First-principles data

cubic Mo(211) slab (space group Im-3m)
functional: r²SCAN
surface formation energy: 3.1 J m-2
measured: Mo (Im-3m): mean surface energy 2.6 J/m²

tetragonal MgSc2S3 (space group I4/mmm), spin-orbit: if heavy
functional: r²SCAN
r2SCAN resistivity of a square wire of width 8 nm at 300 K, including any spin-orbit correction: 40.7 μΩ·cm

Ca5B3N6 (space group Im-3m)
functional: r²SCAN+rVV10
ħω_p,a: 1.95 eV
plasma frequency along the b axis: 1.95 eV
ħω_p,c: 1.95 eV
maximum plasma frequency over all directions: 1.95 eV

monoclinic Cd2ZnSe3 (space group Cc)
functional: r²SCAN+rVV10
bulk modulus B: 58 GPa